First-principles data

Crystal	Space group	System	Functional	Isotropic ⁹Be hyperfine coupling a [MHz]	Axial ⁹Be hyperfine coupling b (A∥ = a + 2b) [MHz]	Quadrupole coupling eQVzz/h of ⁹Be [MHz]	Net spin on the atom (in its Voronoi cell) [electrons]
beta-Ga2O3	No. 12	substitutional beryllium impurity at the gallium site adjacent to a substitutional germanium impurity at the gallium site, charge +1, spin 1/2, on the Ga site with 4 O at a mean 1.84 Å and the Ga site with 4 O at a mean 1.84 Å, about C1 symmetry, nucleus: Be with 4 O at 1.60 to 1.90 Å, part of the defect, 1.9 Å from the atom with the most spin	r2SCAN on HSE06 geometries	2.95	-1.00	1.01	-0.008